Calculated properties

WC predicts that H2Al2TeSeO10 (C2) (remark: doubtful: it includes the strain energy of another functional's geometry) has an energy of mixing ΔE_mix (reference states: HAlTeO5 and HAlSeO5, both in space group C2/c) of 4.508 meV/atom.